DFT results

| Compound | Symmetry | Theory | Remark | Heat of formation [eV per atom] |
|---|---|---|---|---|
| SrMgSi₄ | P6/mmm | HSE06 hybrid DFT | doubtful: it includes the strain energy of another functional's geometry | -0.03 |